Computed values

We ran HSE06-D3(BJ)//r2SCAN+rVV10 with a ωB97M-V cluster correction on the etch step (*Si)(*SiH)2SiF + HF(g) → (*SiH)2SiF2 + *SiH (HF breaking the Si-Si back bond) on H/Si(110) at a coverage of one H on every top-layer Si atom (simulation cell of 1.25 nm²) (remark: not checked against measurements) and found that its ΔE_ads prior to reaction (< 0 when bound) is -0.26 eV and its energy of the product state with respect to the non-interacting reactants is -1.01 eV.